DFT results

Task: estimate the rev-vdW-DF2 result for hafnium tetrachloride (space group P2/c) (+2% (001) biaxial strain, out-of-plane dimension fixed).
Answer: mean electron effective mass 2.72 electron masses

Task: estimate the PET-MAD-S 1.6 (machine-learned potential) result for Nb4GaC2 (space group R-3m).
Answer: bulk modulus 181 GPa

Q: What does rMS-RPBEl give for ScSn2N3 (space group P-3m1)?
A: The density of states within about 0.2 eV of the Fermi level is 0.140 states/eV per atom.

Task: estimate the LDA+SOC result for TaV2Si6 (space group C222) (pressure: 5 GPa).
Answer: density of states within about 0.2 eV of the Fermi level 0.478 states/eV per atom